Computed values

[DFT (PBEsol)] Ba2Hf2P3Br3 (space group P-6m2): DOS within ~0.2 eV of EF = 0.248 states/eV per atom
[LAK] KInOSe (space group Pmm2), +2.4% uniaxial strain along [100]: DOS within ~0.2 eV of EF = 0.050 states/eV per atom
[PBE+D3] Sr2ZnBi2 (space group Ibam), +2.4% uniaxial strain along [001], other dimensions held (remark: doubtful): DOS within ~0.2 eV of EF = 0.100 states/eV per atom
[r2SCAN+rVV10] CuSe (space group P4/nmm), +1.6% uniaxial strain along [110], other dimensions held: DOS within ~0.2 eV of EF = 0.698 states/eV per atom, Fermi-surface average of vF = 4.509 10⁵ m/s, elastic strain energy = 0.994 meV per atom, tension-positive uniaxial stress = 1.224 GPa